{"formula": "orthorhombic-I ZrO2", "case": "+1.6% biaxial strain in the (001) plane, other dimensions held", "xc": "PET-OMAD-S (machine-learned potential)", "strain-induced change in total energy [meV/atom]": 8.046, "half-trace of the in-plane stress tensor (compression negative) [GPa]": 7.098}
{"formula": "Sc2PtCu2", "sg": "I4/mmm", "case": "-2.4% uniaxial strain along [110]", "xc": "PET-OMat-S (machine-learned potential)", "strain-induced change in total energy [meV/atom]": 4.937, "axial stress under uniaxial loading (tensile positive) [GPa]": -4.030}
{"formula": "triclinic HgGaBr4", "sg": "P-1, no. 2", "case": "+4.5% biaxial strain in the (001) plane", "xc": "rev-vdW-DF2", "strain-induced change in total energy [meV/atom]": 6.150, "half-trace of the in-plane stress tensor (compression negative) [GPa]": 0.654}
{"formula": "trigonal GaAlPSb", "sg": "P3m1, no. 156", "case": "+2.25% shear strain between [0001] and [11-20]", "xc": "DFT-LDA", "strain-induced change in total energy [meV/atom]": 1.126, "shear component of the stress tensor [GPa]": 0.672}